First-principles data

[phonons at Γ and the response to a field (r2SCAN)] gold aluminum telluride (AuAlTe2) (#122), temperature: 600, bands: hse06, carriers: holes, doping: 19: relative permittivity ε_r (static, AMSET input) = 14.2, effective polar phonon energy = 11 meV